Calculated properties

At the LC-ωPBE-D3(BJ)/SMD//B3LYP-D4 level, H₂PO₄⁻-assisted hydrolysis of the Si–O bond in Si(OSiH₃)F₂-OSiH₃ (SiO₂ cluster model) in aqueous solution (3 additional explicit water molecules, 1 M etchant, associative mechanism) (remark: this method missed its lab check; the change with temperature is unreliable) shows a log10 of the per-bond transition state theory rate in s⁻¹ at 80 °C in 1 M etchant of 4.9 and a log10 of the per-bond transition state theory rate in s⁻¹ at 160 °C in 1 M etchant of 4.5.
At the rev-vdW-DF2 level, the reaction Al(CH3)3* → Al(CH3)2* + CH3* on Al-terminated θ-CuAl2(001) precovered with 2.2 dmap per nm² (1.83 nm² cell, dmap: 1-dimethylamino-2-propoxide) (remark: this method missed its lab check on clean surfaces' barriers; the surface itself rearranges; the layer rearranges into a higher form than its reference, and a lower one may exist; getting through the layer probably has a higher barrier; it binds differently on the clean surface; the clean surface's cell may differ in width) shows a ΔE_TS relative to the clean surface (gas-phase reference for both) of 0.69 eV.
According to r²SCAN-D4//rev-vdW-DF2, solid Zr(C8H14NO2)2(OiPr)2 (C8H14NO2 has SMILES CCN(CC)C(=O)C=C(C)[O-]) (molecular crystal, space group P21/c, 4 formula units per primitive cell) (remark: the same calculation in rev-vdW-DF2 missed its lab check on differences between like compounds) has an electronic sublimation energy (no vibrational corrections) of 161.3 kJ mol⁻¹, a sublimation enthalpy at 298 K from the static energy with a −2RT correction of 156.4 kJ mol⁻¹ and a D4 dispersion contribution to the static sublimation energy of 96.0 kJ mol⁻¹.
According to DD-PBE0 on HSE06 geometries, a nearest-neighbor Si_Ga–V_Ga pair in Ga1 N1 (charge +1, spin 3/2, about C1 symmetry, nucleus: Si with 4 N at 1.71 to 1.81 Å, part of the defect, 5.15 Å from the atom with the most spin) (remark: a state with opposed spins is lower; the ground state is unsure; the isotropic part lacks core polarization) has a Si-29 contact hyperfine constant of 1.38 MHz and an A_dip(²⁹Si) (A∥ = A_iso + 2A_dip) of -0.11 MHz.
At the scalar-relativistic Hartree-Fock level, the H–Ta pair (neutral atoms, isolated) (lowest-lying state found, central collision (b = 0), energy in the centre-of-mass frame) (remark: not checked against measurements) shows a minimum interatomic separation R_min in a collision at 300 eV of 0.3664 Å, a minimum interatomic separation R_min in a collision at 1000 eV of 0.2215 Å and a minimum interatomic separation R_min in a collision at 3000 eV of 0.128 Å.
According to r²SCAN+rVV10, the reaction SiCl2(g) → SiCl2* (addition to dangling bonds; the Si atom bridges the two sites) at two neighbouring rebonded atoms at a step's foot (bare Si and bare Si) on clean 2×1-reconstructed Si(001) surface containing rebonded SB steps (slab model with a 4.73 nm² lateral cell) (remark: a structure isn't fully relaxed; the steps were kept buckled, though a level form with spins is lower in some methods) has a minimum length of the two newly formed Si-Si bonds in the product state of 2.40 Å and a d(Si–Si) in the product, longer of two new bonds of 2.41 Å.
At the HSE level, a Si atom (bonded to 4 O at 1.57 to 1.62 Å; 5.8 Å into the amorphous SiO2 from the interface) in a stack of amorphous SiO₂ with an amorphous Hf₀.₅Zr₀.₅O₂ overlayer (remark: one small model of the interface) shows a ground-state Si partial charge from intrinsic atomic orbitals of 1.84 e.
At the RPBE level, N at the Ir(111)/TaN(0001) coincidence interface with Ta-terminated WC-type TaN (area per solute 1.02 nm², supercell with 16:13 surface cells, rotation angle 13.9°, in-plane strains in TaN of 2.7% and 2.7%) (remark: not checked against measurements; an idealized interface, with no sites tried inside the TaN) shows a segregation energy at the most stable site, relative to an interstitial site in bulk Ir (negative = favorable segregation) of -2.83 eV.
At the transition-state theory on r²SCAN+rVV10 level, the reaction Ti(NMe2)4 → C8H23N4Ti* + H* (by C-H scission; Ti(NMe2)4 = tetrakis(dimethylamido)titanium) at a full inhibitor layer of aniline (bound by aniline → C6H6N* + ½ H2; 1.9 per nm²), less one molecule per cell, on bare Ru(0001) (1.57 nm² cell, gas at 10 Pa) (remark: not checked against measurements; with estimated vibrations) shows a log₁₀ of the net reaction rate per surface site (s⁻¹) at 150 °C, side reactions ignored of 4.2, a log₁₀ of the net reaction rate per surface site (s⁻¹) at 250 °C, side reactions ignored of 4.2 and a log₁₀ of the net reaction rate per surface site (s⁻¹) at 350 °C, side reactions ignored of 4.1.
According to rev-vdW-DF2//r²SCAN+rVV10, CH2 adsorbed on hydroxylated monoclinic HfO2(-111), with 2.3 terminal OH and 2.3 bridging OH per nm² (coverage 0.76 per nm², reacted: CH3 (with H from the surface, on O)) (remark: not checked against measurements; other products may be lower) has a reaction energy for chemisorption from the gas, with reaction at the surface (negative = exothermic) of -4.03 eV.
At the HSE06 on r²SCAN geometries level, an O atom (bonded to 1 In and 2 Ga; 2.63 Å from the defect) at an O vacancy holding two H (charge 0; as two H on metals; the missing O was bonded to 2 In and 1 Ga; nearest metals Ga at 1.9 Å, In at 2.0 Å, In at 2.5 Å, Zn at 3.1 Å and Ga at 3.4 Å) in InGaZnO₄ quenched into the amorphous state at 3 K ps⁻¹ (remark: such values missed their lab check; a learned potential made the glass) shows a ¹⁷O C_Q of 5.56 MHz.
According to ωB97X-D3(BJ), gaseous BF3 (name: boron trifluoride) has a ZPE correction of 0.339 eV.
At the ωB97M-V//r²SCAN+rVV10 with a CCSD(T) cluster correction level, the reaction SiH2(g) + H* → SiH3* (insertion in a surface bond) at a surface Si atom on H-covered Si0.75Ge0.25(001)-2×1, strained to the lattice of Si (−1.0%) (2.36 nm² cell) (remark: not checked against measurements; a structure isn't fully relaxed; one random arrangement of the alloy) shows an E_rxn (product vs. separated reactants) of -2.74 eV.
At the r²SCAN+rVV10 + SOC level, complex of C_S and an adjacent in-plane V_S in a free-standing 2H-phase MoS₂ monolayer (remark: such values missed their lab check) shows an ε(-/2-) − E_v of 2.15 eV, an E_c − ε(-/2-) of -0.42 eV and a vacuum-aligned ε(-1/-2) of -3.98 eV.
At the r²SCAN level, V_O+NH near the interface of amorphous SiO₂ on amorphous InGaZnO₄ (1.3 Å from interface 1 on the amorphous InGaZnO₄ side) (remark: one site in one model; a lower structure may be missing; the passivant doesn't stay bonded at the defect; includes a wider rearrangement of the stack; not checked against measurements) shows an E_b (positive if bound) relative to an isolated NH radical at fixed charge +2 of 1.74 eV and a BE w.r.t. free NH radical (E_F at amorphous InGaZnO₄ VB maximum, positive = bound) of 2.01 eV.
According to GGA-PBEsol, S at the Σ19 (116)[1-10] symmetric tilt grain boundary in bcc Mo (one solute atom per 0.61 nm²) (remark: the same calculation in r2SCAN missed its lab check) has a segregation energy at the preferred site with respect to the substitutional position in bulk Mo (negative = exothermic) of -3.01 eV.
According to r²SCAN on r²SCAN+rVV10 geometries, the adsorbed product of the step O-AlMe2* + NH3 → O-AlMe(NH2)* + CH4 (earlier: AlMe3 monomer binds at O-H and loses Me as CH4) on α-cristobalite SiO2(101) with 4.9 single silanols per nm² (coverage 0.61 per nm²) (remark: the product may have lower forms) has a vacuum level (VL) shift due to the adsorbate, referenced to the adsorbate-free surface of -0.18 eV.
According to PBE0-D3(BJ), gaseous Co(CO)2(NO)(N2) has a permanent electric dipole moment of 1.28 D, a HOMO energy, E_HOMO of -6.69 eV, a calculated HOMO–LUMO gap of 4.86 eV, an E_ZPE of 83.5 kJ mol⁻¹, a standard absolute molar entropy, 298 K of 418 J/(mol K) and a harmonic wavenumber of the strongest infrared band of 1900 cm⁻¹.
At the r²SCAN+rVV10 level, one HF molecule in phosphorus-doped oxide (PSG) with 1 P per 8 Si (Si₃₂P₄O₇₄ cell) (energetically preferred site in one glass model, centered 2.25 Å from the nearest atom of the unperturbed network, closest approach H–O at 1.48 Å, guest at rest) (remark: the glass is a bond-switching model) shows a harmonic wavenumber ν̃ of the highest-frequency guest mode in a rigid glass matrix of 3010 cm⁻¹, a 2nd highest guest harmonic frequency in the frozen-host approximation of 910 cm⁻¹, a 3rd highest harmonic frequency from the guest-only partial Hessian of 880 cm⁻¹, a 4th highest harmonic vibrational wavenumber of the guest in the rigid glass of 300 cm⁻¹, a 5th highest harmonic vibrational wavenumber of the guest in the rigid glass of 120 cm⁻¹ and a 6th highest harmonic vibrational wavenumber of the guest in the rigid glass of 60 cm⁻¹.
At the scalar-relativistic ωB97M-V level, the C–Kr pair (neutral atoms, isolated) (lowest-energy electronic solution found, vs. two non-interacting atoms) (remark: not checked against measurements) shows an interaction potential at an internuclear distance of 0.4 Å of 910.9 eV, an interaction potential at an internuclear distance of 0.45 Å of 659.4 eV, an interaction potential at an internuclear distance of 0.5 Å of 489.4 eV, an interaction potential at an internuclear distance of 0.6 Å of 288.9 eV, an interaction potential at an internuclear distance of 0.7 Å of 181.0 eV and an interaction potential at an internuclear distance of 0.8 Å of 114.8 eV.
At the rev-vdW-DF2 level, SiMeCl3 adsorbed on bare Ir(111) (coverage 0.98 per nm², reacted: split into SiCH3Cl2 (on Ir) and Cl (on Ir), 1 Si-Cl bond opened) (remark: the same calculation in r2SCAN+rVV10 missed its lab check; other products may be lower) shows a reaction energy for chemisorption from the gas, with reaction at the surface (negative = exothermic) of -1.67 eV.
At the rev-vdW-DF2//r²SCAN+rVV10 level, bis(ethylcyclopentadienyl)ruthenium adsorbed on a full inhibitor layer of benzoic acid (bound by PhCOOH + NH2* → C7H5O2* + NH3; 4.3 per nm²) on amorphous Si₃N₄ surface with 4.3 NH₂ nm⁻² and 4.3 NH nm⁻² (1.16 nm² of surface per supercell) (remark: not checked against measurements; one patch of a glass that a learned potential made; the slab has a lower form) shows an adsorption energy for molecular (undissociated) adsorption, negative if favorable of -0.64 eV.
According to transition-state theory on rev-vdW-DF2//r²SCAN+rVV10, the reaction MoCl5 → MoCl4* + Cl* at a full inhibitor layer of trimethoxy(propyl)silane (bound by Si(nPr)(OMe)3 → SiC5H13O2* + CH2O* + ½ H2; 2.0 per nm²), less one molecule per cell, on clean (110) surface of tungsten (1.48 nm² supercell, gas pressure 10 Pa) (remark: not checked against measurements; from a constrained structure, not a true saddle; its electronic state is in doubt; other bonds change too; the product can fall back, so it assumes a further step that takes 1 s; the reference layer relaxed to a lower form; with estimated vibrations) has a log₁₀ of the net reaction rate per surface site (s⁻¹) at 250 °C, side reactions ignored of -0.3, a log₁₀ of the net reaction rate per surface site (s⁻¹) at 400 °C, side reactions ignored of 0.0 and a log₁₀ of the net reaction rate per surface site (s⁻¹) at 550 °C, side reactions ignored of 0.2.
At the r²SCAN level, vacancy-assisted Na migration in Ta (Im3̄m, No. 229) (substituting for Ta, as a complex with a vacant Ta site) shows a sodium Bader net charge in the minimum-energy state of 0.71 e, a μ(Na) in the lowest-energy state of 0.0 μB, a relaxation volume in the lowest-energy state of -3.9 Å³ and a shortest Na–Ta interatomic distance in the most stable configuration of 2.89 Å.
According to HSE06 + transition-state theory with a kT/h prefactor, near-interface oxygen vacancy in a-Al₂O₃/a-InGa₃Zn₂O₈ (1.1 Å into the amorphous InGa3Zn2O8 from interface 1, total charge 0, reaction: the O vacancy + H2 → 2 H on its cations) (remark: one path at one site in one model; not checked against measurements) has a log10 of the forward rate constant (s⁻¹) from the ZPE-corrected barrier at 125 °C of 5.7, a log10 of the forward rate constant (s⁻¹) from the ZPE-corrected barrier at 400 °C of 8.9, a log10 of the ZPE-corrected reverse rate constant in s⁻¹ at 125 °C of -6.5 and a log10 of the ZPE-corrected reverse rate constant in s⁻¹ at 400 °C of 1.7.
At the r²SCAN on r²SCAN+rVV10 geometries level, a B atom (bonded to 3 F, and to O of the surface) of intact adsorbed BF3 on bare (0001) surface of α-Al₂O₃ (θ = 0.73 nm⁻²) (remark: partly dissociated, with a bond stretched by over 18%) shows a net Bader charge of the boron atom in the ground state of 2.44 e, an atoms-in-molecules (AIM) charge on B with the core vacancy present and its charge counted of 2.23 e and a number of electrons gained by the adsorbate on core-hole formation from Bader analysis, which overestimates the charge transfer of 0.49.
According to r²SCAN-D4/SMD//B3LYP-D4, Si–N bond cleavage in SiF₃-NHSiH₃ (a silicon nitride cluster model) by HF₂⁻ with NH₄⁺ in aqueous solution (explicit solvation by 3 extra waters, 1 molar etchant in preassociated form, associative channel) (remark: this method missed its lab check; rough, as its top isn't a saddle; ωB97M-V's Si-N barriers are far below those from measured etch rates) has a ΔG‡ at 25 °C (maximum rise in G from the reactants or any prior minimum) of 33.1 kJ mol⁻¹ and a per-bond log10 TST rate (rate in s⁻¹) for 1 M preassociated etchant at T = 25 °C of 7.0.
At the transition-state theory on optB88-vdW//r²SCAN+rVV10 level, ethanol adsorbed on bare TiSi₂(001) in the C54 phase (1.57 nm² of surface per supercell) (remark: not checked against measurements; the slab has a lower form) shows an Arrhenius E_des for intact molecular desorption at 250 °C of 1.09 eV, a log10 k_des (k_des in s⁻¹) for desorption of the intact molecule at 150 °C of 3.2, a log10 k_des (k_des in s⁻¹) for desorption of the intact molecule at 250 °C of 5.7, a log10 k_des (k_des in s⁻¹) for desorption of the intact molecule at 350 °C of 7.4 and a log10 k_des (k_des in s⁻¹) for desorption of the intact molecule at 450 °C of 8.6.
At the r²SCAN+rVV10 level, monoclinic Hf₀.₅Zr₀.₅O₂, space group P21/c, doped with dysprosium (12.5% of cation sites) and containing 3.12% compensating oxygen vacancies (cell and ions relaxed to zero stress, single Hf₁₄Zr₁₄Dy₄O₆₂ SQS cell) shows a mean Bader net atomic charge on dysprosium of 2.20 e, a mean Bader net atomic charge on hafnium of 2.71 e, a mean Bader net atomic charge on zirconium of 2.68 e and a mean Bader net atomic charge on oxygen of -1.36 e.
At the GGA-PBEsol level, monoclinic (P21/c) HfO2 with Ce on 6.25% of the cation sites (stress-free, one quasi-random Hf30Ce2O64 cell) (remark: not checked against measurements) shows a total energy difference with respect to the polar Pca2_1 polymorph of -45.4 meV per formula unit.
According to r²SCAN+rVV10, wurtzite GaN doped with 16.7% Lu on the cation sites (biaxially strained (0%) (0001) film, single Ga₄₀Lu₈N₄₈ SQS, coherent polarization reversal through the layered hexagonal phase) (remark: this method missed its lab check; real films switch at far lower fields) has an E_c,int from the path's maximum slope, forward direction of 36.8 MV/cm and a theoretical intrinsic coercivity from the steepest slope of the polarization-reversal path, backward of 37.2 MV/cm.
According to RPBE on rescaled PBEsol geometries, the (223) surface of NiSi2 (fluorite structure, unreconstructed, terrace ending in a whole Si-Ni-Si layer, vicinal to (111), lowest-energy edge termination in PBEsol at midway chemical potentials, whose least coordinated atom is Si with 5 neighbours, stoichiometric) (remark: not checked against measurements) has a surface energy per unit area of 1.02 J/m2.